Task: estimate the rev-vdW-DF2 result for an ordered monolayer of the phosphonic acid C6H7O3P (R-PO(OH)2 → RPO3H* + ½ H2, R = phenyl) on bare Ni(111) (4.81 molecules per nm², 2 per cell) (remark: not checked against measurements; uncertain by about 0.2 μB).
Answer: change in spin moment of the ferromagnetic slab upon adsorption 0.2 μB per molecule

Task: estimate the rev-vdW-DF2 result for an ordered monolayer of the carboxylic acid C13H10O2 (R-COOH → RCOO* + ½ H2, R = biphenyl-4-yl) on bare Co(0001) substrate (3.17 molecules per square nanometre, with 1 in the computational cell) (remark: not checked against measurements; uncertain by about 0.2 μB).
Answer: change in spin moment of the ferromagnetic slab upon adsorption -0.1 μB per molecule